DFT results

crystal, symmetry, case, method, E_vac − E_CBM [eV]
PtS2, Pa-3, "(111) surface, 10.1 Å film", DFT (PBE), 5.93